First-principles data

| formula | symmetry | system | functional | lowest ω_opt(Γ) (< 0 if imaginary) [cm⁻¹] |
|---|---|---|---|---|
| trigonal C1 Hf2 N2 Zr1 | P3m1, No. 156 | -1.5% strain applied along the [11-20] axis | r²SCAN | 97.25 |
| cubic ScNiSn intermetallic | F-43m, No. 216 | - | MACE-MPA-0 (machine-learned potential) | 157.9 |